Calculated properties

r²SCAN+rVV10 run on GeV3OS4 (P-1) finished: formation energy from the elements = -1.23 eV/atom
r²SCAN run on As4 La2 Sr3 (Cmcm) finished: formation energy from the elements = -1.52 eV/atom
r²SCAN run on Ga1 N4 Ti3 (P3m1), spin-restricted finished: formation energy from the elements = -1.51 eV/atom
r²SCAN run on Na1 Se6 Ti1 Zr2 (P-31m) finished: formation energy from the elements = -1.51 eV/atom
r²SCAN+rVV10 run on Bi1 O6 Sc3 (Pc) finished: formation energy from the elements = -3.23 eV/atom
r²SCAN+rVV10 run on Ba1 Bi6 Rb1 (Fm-3m) finished: formation energy from the elements = -0.33 eV/atom
r²SCAN+rVV10 run on Al2MoTe4 (C2/m) finished: formation energy from the elements = -0.39 eV/atom
r²SCAN run on PdGaAl (F-43m) finished: formation energy from the elements = -0.54 eV/atom
r²SCAN run on Au5Ge3F (P1) finished: formation energy from the elements = -0.33 eV/atom
r²SCAN+rVV10 run on Al4 As2 Se3 (Cc) finished: formation energy from the elements = -0.82 eV/atom
r²SCAN run on Co1 Cu1 Pb8 Pd8 Zr8 (P-42m) finished: formation energy from the elements = -0.52 eV/atom
r²SCAN+rVV10 run on Ba1 S2 Se2 Ta2 (Pmm2) finished: formation energy from the elements = -1.47 eV/atom
rev-vdW-DF2 run on S3 Si1 Sn1 (C2/m) finished: formation energy from the elements = -0.55 eV/atom
r²SCAN+U run on Cr1 O2 Sr1 (P4/mmm) finished: formation energy from the elements = -2.53 eV/atom
r²SCAN+U run on NiIn2O5 (C2/c) finished: formation energy from the elements = -1.37 eV/atom
r²SCAN+U+rVV10 run on Co2 O5 Sb2 (P21/c) finished: formation energy from the elements = -1.29 eV/atom